Formula, Symmetry, Case, Method, Remark, Surface energy [J m-2], measured
(0001) rhombohedral CsSbO₃ surface, R-3, -, r2SCAN+rVV10, -, 0.14, -
(10-10) hexagonal Rh₅Ge₃ surface, P6₃/mcm, -, r²SCAN, -, 1.53, -
(100) tetragonal Ba₄Bi₂Te surface, I-42d, -, r2SCAN+rVV10, -, 0.59, -
Hf3Os2Bi2, I4/mmm, (001) surface, r²SCAN, -, 0.07, -
(101) orthorhombic Ta₄CN₃ surface, Fmm2, -, r²SCAN, -, 3.11, -
LiHg2InTe4, I-42m, (001) surface, r2SCAN+rVV10, -, 0.24, -
(01-11) trigonal Zr₂PO₂ surface, P-3m1, -, r²SCAN, -, 0.68, -
(001) orthorhombic MoNi₃ surface, Pmmn, NM calculation, r²SCAN, -, 2.39, -
(102) orthorhombic Al₂O₃ surface, Pna2₁, -, r²SCAN, -, 1.84, Al2O3 (phase not stated): mean surface energy 0.905 J/m² (face)
(-111) triclinic Cs₁₆Rb₈La₈H₄OF₄₂ surface, P1, -, r²SCAN, perhaps lowered by a distortion, 0.26, -
BiRhTe, P3m1, (0001) surface, r2SCAN+D4, -, 0.42, -
(11-22) hexagonal AuHg₂ surface, P6₃/mmc, terminated at a different atomic plane, r2SCAN+rVV10, perhaps lowered by a distortion, 0.51, -
(021) orthorhombic La₅Sc surface, Cmcm, -, DFT-LDA, -, 0.99, -
(100) orthorhombic LiMgMnIn₁₄As₁₆ surface, Fmm2, -, r2SCAN+rVV10, -, 0.70, -
Ba2ScInSnO3, P4/nmm, (100) surface, r²SCAN, -, 0.53, -
(11-21) hexagonal TbIr₃B₂ surface, P6/mmm, -, r²SCAN, -, 2.00, -
(10-1) monoclinic GdAg₁₁AlAs₃Se₁₆ surface, Pm, -, r2SCAN+rVV10, perhaps lowered by a distortion, 0.32, -
(1-11) triclinic Cu₅InSi₂Se₈ surface, P1, -, r²SCAN, -, 0.30, -
W3BeB3, Cmcm, (130) surface, r²SCAN, -, 2.61, -
(21-2) monoclinic KSc₃O₅ surface, P2₁/m, -, r2SCAN+rVV10, -, 0.97, -
(102) orthorhombic LaPd₄B surface, Pnma, -, r²SCAN, -, 1.42, -
Be11Al2Si11P24, P1, (110) surface, r²SCAN, -, 1.18, -
(311) orthorhombic Sc₂ZrGe₃ surface, Cmcm, -, r²SCAN, -, 1.16, -
Bi2Zr6N5, R-3m, (0001) surface, r2SCAN+rVV10, -, 0.24, -